Calculated properties

| compound | symmetry | functional | result |
|---|---|---|---|
| calcium lanthanum gold selenide (CaLaAuSe3) | P2_1/m, No. 11 | r²SCAN+rVV10 | average Ca Bader charge 1.52 e; average La Bader charge 1.81 e; average Au Bader charge -0.17 e; average Se Bader charge -1.05 e |
| potassium calcium lead chloride (K2CaPbCl6) | P2_1/c, No. 14 | r²SCAN+rVV10 | average K Bader charge 0.87 e; average Ca Bader charge 1.59 e; average Pb Bader charge 1.34 e; average Cl Bader charge -0.78 e |